According to r²SCAN+rVV10, 1T-Ta2CS2 has an a-axis CTE at 300 K of 7.0 ppm/K, a thermal expansion coefficient along the b axis at 300 K of 7.0 ppm/K and a coefficient of thermal expansion (CTE) in the c direction at 300 K of 7.7 ppm/K.
According to r²SCAN+U, Ga4V2O9 (P-3c1) has an a-axis CTE at 300 K of 9.0 ppm/K, a thermal expansion coefficient along the b axis at 300 K of 9.0 ppm/K and a coefficient of thermal expansion (CTE) in the c direction at 300 K of 1.8 ppm/K.
According to DFT-r2SCAN, delafossite LaCuO2 (R-3m) has an a-axis CTE at 300 K of 3.4 ppm/K, a thermal expansion coefficient along the b axis at 300 K of 3.4 ppm/K and a coefficient of thermal expansion (CTE) in the c direction at 300 K of 3.9 ppm/K.
According to DFT-r2SCAN, Bi2Si3O9 (P63/m) has an a-axis CTE at 300 K of 6.8 ppm/K, a thermal expansion coefficient along the b axis at 300 K of 6.8 ppm/K and a coefficient of thermal expansion (CTE) in the c direction at 300 K of 4.1 ppm/K.
According to DFT-r2SCAN, ZrGeSb (P4/nmm) has an a-axis CTE at 300 K of 12.9 ppm/K, a thermal expansion coefficient along the b axis at 300 K of 12.9 ppm/K and a coefficient of thermal expansion (CTE) in the c direction at 300 K of 6.5 ppm/K.
At the DFT-r2SCAN level, Nb3B4 (Immm) shows an a-axis CTE at 300 K of 3.9 ppm/K, a thermal expansion coefficient along the b axis at 300 K of 7.0 ppm/K and a coefficient of thermal expansion (CTE) in the c direction at 300 K of 5.1 ppm/K. In experiments on it, the linear thermal expansion coefficient is 9.9 10⁻⁶/K (300 to 1300 K).
At the DFT-r2SCAN level, RuO2 (P42/mnm) shows an a-axis CTE at 300 K of 8.0 ppm/K, a thermal expansion coefficient along the b axis at 300 K of 8.0 ppm/K and a coefficient of thermal expansion (CTE) in the c direction at 300 K of -2.1 ppm/K. When it is measured, the linear thermal expansion coefficient is 7 10⁻⁶/K (in the basal plane, 300 K) and the linear thermal expansion coefficient is -1.4 10⁻⁶/K (along c, 300 K).
At the DFT-r2SCAN level, NASICON-type AgTi2(PO4)3 shows an a-axis CTE at 300 K of -6.2 ppm/K, a thermal expansion coefficient along the b axis at 300 K of -6.2 ppm/K and a coefficient of thermal expansion (CTE) in the c direction at 300 K of 12.9 ppm/K.
According to r²SCAN+U, Ti4O5 (I4/m) has an a-axis CTE at 300 K of 7.9 ppm/K, a thermal expansion coefficient along the b axis at 300 K of 7.9 ppm/K and a coefficient of thermal expansion (CTE) in the c direction at 300 K of 5.2 ppm/K.
According to DFT-r2SCAN, Zr5NiSb3 (P63/mcm) has an a-axis CTE at 300 K of 6.5 ppm/K, a thermal expansion coefficient along the b axis at 300 K of 6.5 ppm/K and a coefficient of thermal expansion (CTE) in the c direction at 300 K of 16.9 ppm/K.
At the DFT-r2SCAN level, MAX-phase Ti2GaC shows an a-axis CTE at 300 K of 7.4 ppm/K, a thermal expansion coefficient along the b axis at 300 K of 7.4 ppm/K and a coefficient of thermal expansion (CTE) in the c direction at 300 K of 7.7 ppm/K.
According to r²SCAN+rVV10, ordered CdTe0.2S0.8 (I-4m2) has an a-axis CTE at 300 K of 3.2 ppm/K, a thermal expansion coefficient along the b axis at 300 K of 3.2 ppm/K and a coefficient of thermal expansion (CTE) in the c direction at 300 K of 2.5 ppm/K.
At the DFT-r2SCAN level, Sc8Te (P-62m) shows an a-axis CTE at 300 K of 9.3 ppm/K, a thermal expansion coefficient along the b axis at 300 K of 9.3 ppm/K and a coefficient of thermal expansion (CTE) in the c direction at 300 K of 15.7 ppm/K.
At the DFT-r2SCAN level, Al7BN8 (Cm) shows an a-axis CTE at 300 K of 2.3 ppm/K, a thermal expansion coefficient along the b axis at 300 K of 4.6 ppm/K and a coefficient of thermal expansion (CTE) in the c direction at 300 K of 3.7 ppm/K.
At the DFT-r2SCAN level, brownmillerite Ba2In2O5 shows an a-axis CTE at 300 K of 16.5 ppm/K, a thermal expansion coefficient along the b axis at 300 K of 2.8 ppm/K and a coefficient of thermal expansion (CTE) in the c direction at 300 K of 10.1 ppm/K.
At the DFT-r2SCAN level, SrV2O6 (Pnma) shows an a-axis CTE at 300 K of 6.7 ppm/K, a thermal expansion coefficient along the b axis at 300 K of 9.3 ppm/K and a coefficient of thermal expansion (CTE) in the c direction at 300 K of 17.7 ppm/K.